Crystal & Space group & System & Theory & Remark & Result \\
\hline
hcp Au & P6$_3$/mmc & substitutional Zn atom, site fraction 1/36 & PBEsol & - & DOS within ~0.4 eV of E$_F$ 0.316 states/eV per atom \\
MgCoNi$_2$C & P4/mmm & neutral Co antisite on the Ni site, periodic cell with 30 atoms & r2SCAN & - & DOS within ~0.4 eV of E$_F$ 0.614 states/eV per atom \\
Nb$_5$Ge$_2$Sb & I4/mcm & neutral Nb vacancy (4-fold site), periodic cell with 32 atoms & r2SCAN & - & DOS within ~0.4 eV of E$_F$ 0.485 states/eV per atom \\
NbVCu$_4$ & C2/m & - & BEEF-vdW & - & DOS within ~0.4 eV of E$_F$ 0.789 states/eV per atom; enthalpy of mixing ΔH$_{mix}$ from the Immm end members NbCu$_2$ and VCu$_2$ 3.736 meV/atom \\
Ba$_2$TiNbO$_6$ & Fm$\bar{3}$m & neutral Nb vacancy, periodic cell with 40 atoms & PBEsol & - & DOS within ~0.4 eV of E$_F$ 0.209 states/eV per atom \\
TaSiC$_2$ & R3m & - & r2SCAN & - & DOS within ~0.4 eV of E$_F$ 0.281 states/eV per atom \\
Ni3Ti-type TiPt$_3$ & - & Lu on the Ti site (site 2 of 2), site fraction 1/8 & PBEsol & - & DOS within ~0.4 eV of E$_F$ 0.472 states/eV per atom \\
Nb$_4$SnAuC$_2$ & C2/m & - & HSE06 & - & DOS within ~0.4 eV of E$_F$ 0.286 states/eV per atom \\
TiTaW & P3m1 & Mo substituting for Ta, 1 in 9 & PBEsol & - & DOS within ~0.4 eV of E$_F$ 1.134 states/eV per atom \\
In$_4$HgTe$_3$ & P2/c & As on the Te site (site 2 of 3), site fraction 1/12 & HSE06 & - & DOS within ~0.4 eV of E$_F$ 0.319 states/eV per atom \\
ordered W$_{0.75}$Mo$_{0.25}$Ge$_{0.25}$Si$_{1.75}$ & Imm2 & neutral Ge antisite on the Si site (site 2 of 5), periodic cell with 36 atoms & PBEsol & - & DOS within ~0.4 eV of E$_F$ 0.146 states/eV per atom \\
Sr$_3$Si$_5$ & P31m & neutral Si vacancy (8-fold site), periodic cell with 48 atoms & PBEsol & - & DOS within ~0.4 eV of E$_F$ 0.341 states/eV per atom \\
Yb$_5$Sn$_3$ & I4/mcm & neutral Sn vacancy (10-fold site), periodic cell with 32 atoms & HSE06 & doubtful & DOS within ~0.4 eV of E$_F$ 0.441 states/eV per atom \\
Co$_3$Ni$_4$Al$_7$ & P4mm & - & PBEsol & - & DOS within ~0.4 eV of E$_F$ 0.500 states/eV per atom \\
TiRh$_4$Al$_5$ & P4/mmm & - & r2SCAN+SOC & - & DOS within ~0.4 eV of E$_F$ 0.349 states/eV per atom \\
Hf$_6$NiSe$_2$ & P31m & neutral Hf vacancy (11-fold site), periodic cell with 27 atoms & PBEsol & - & DOS within ~0.4 eV of E$_F$ 0.672 states/eV per atom \\